Calculated properties

Cu<sub>2</sub>SrGeAs [I4mm]; phonons alone in PBEsol, at 300 K; mean free path of electrons at 300 K: 11.8 nm
SnCuZrSb [P4/nmm]; phonons alone in PBEsol, at 300 K; mean free path of electrons at 300 K: 17.9 nm
ScZrB2C [R3m]; phonons alone in PBEsol, at 300 K; mean free path of electrons at 300 K: 9.8 nm
ThLiSb<sub>2</sub> [P4/nmm]; phonons alone in PBEsol, at 300 K; mean free path of electrons at 300 K: 12.6 nm
Hf3Zr3PdBi2 [P-62m]; phonons alone in PBEsol, at 300 K; mean free path of electrons at 300 K: 4.2 nm
Al<sub>3</sub>RhTh<sub>3</sub>Si<sub>2</sub> [P-62m]; phonons alone in PBEsol, at 300 K; mean free path of electrons at 300 K: 4.6 nm
Mg<sub>2</sub>LaCa [Fm-3m]; phonons alone in PBEsol, at 300 K; mean free path of electrons at 300 K: 4.0 nm
K<sub>3</sub>H [P-3m1]; phonons alone in PBEsol, at 300 K; mean free path of electrons at 300 K: 19.1 nm